Simulation summary

With r²SCAN+rVV10 shifted to the HSE06 gap, we obtain for monoclinic Ga2Te3 (space group P2_1/c) a theoretical onset above band gap of 0.29 eV, an onset of direct absorption at 10 per μm of 2.30 eV, a direct absorption at 589 nm of 5.4 per μm and an efficiency of an ideal solar cell 0.5 μm thick by direct absorption of 21.6 %.
Calculations on orthorhombic LiLaPaN3 (space group Cmcm) with r²SCAN shifted to the HSE06 gap + spin-orbit coupling yield a theoretical onset above band gap of 0.68 eV, an onset of direct absorption at 10 per μm of 3.27 eV, a direct absorption at 589 nm of 0.00 per μm and an efficiency of an ideal solar cell 0.5 μm thick by direct absorption of 9.2 %.
With r²SCAN shifted to the HSE06 gap + spin-orbit coupling, we obtain for monoclinic AuNpO5 (space group C2/m) a theoretical onset above band gap of 0.56 eV, an onset of direct absorption at 10 per μm of 2.27 eV, a direct absorption at 589 nm of 3.7 per μm and an efficiency of an ideal solar cell 0.5 μm thick by direct absorption of 14.8 %.
With r²SCAN shifted to the HSE06 gap, we obtain for LiNbO2 (space group P63/mmc) a theoretical onset above band gap of 0.00 eV, an onset of direct absorption at 10 per μm of 2.64 eV, a direct absorption at 589 nm of 0.00 per μm and an efficiency of an ideal solar cell 0.5 μm thick by direct absorption of 14.3 %.
With r²SCAN+rVV10 shifted to the HSE06 gap, we obtain for Ca2Bi10O17 (space group Cm) a theoretical onset above band gap of 0.28 eV, an onset of direct absorption at 10 per μm of 3.44 eV, a direct absorption at 589 nm of 0.00 per μm and an efficiency of an ideal solar cell 0.5 μm thick by direct absorption of 14.3 %.
With r²SCAN shifted to the HSE06 gap + spin-orbit coupling, we obtain for GeAtBr (space group P3m1) a theoretical onset above band gap of 0.15 eV, an onset of direct absorption at 10 per μm of 2.41 eV, a direct absorption at 589 nm of 2.2 per μm and an efficiency of an ideal solar cell 0.5 μm thick by direct absorption of 21.3 %.
With r²SCAN shifted to the HSE06 gap, we obtain for orthorhombic CuScSnSe2S (space group Cmcm) a theoretical onset above band gap of 0.57 eV, an onset of direct absorption at 10 per μm of 2.50 eV, a direct absorption at 589 nm of 0.050 per μm and an efficiency of an ideal solar cell 0.5 μm thick by direct absorption of 13.1 %.
With r²SCAN+rVV10 shifted to the HSE06 gap, we obtain for monoclinic Sr5N2S2 (space group C2/m) a theoretical onset above band gap of 0.43 eV, an onset of direct absorption at 10 per μm of 2.82 eV, a direct absorption at 589 nm of 1.1 per μm and an efficiency of an ideal solar cell 0.5 μm thick by direct absorption of 16.2 %.